{"compound": "transition state of the gas-phase ligand exchange Pt(CH3)2(cod) + GeH4 → PtH(CH3)(cod) + GeH3CH3", "system": "singlet path, step 1 of 2; cod: 1,5-cyclooctadiene", "method": "ωB97X-D3(BJ)", "r(Ge–C) for the bond made in the reaction [Å]": 3.08, "Ge-C MBO (bond formed on reaction)": 0.03}